- rutile SnO2, Zn-Zn pair (Zn_Sn–Zn_Sn), charge -3, spin 1/2, about Cs symmetry, nucleus: Sn with 6 O at 2.00 to 2.10 Å, 2.1 Å from the atom with the most spin: r²SCAN on HSE06 geometries (remark: the isotropic part lacks core polarization) a_iso(¹¹⁹Sn) 238 MHz, axial component b of the tin-119 hyperfine tensor (A∥ = A_iso + 2b) 8.60 MHz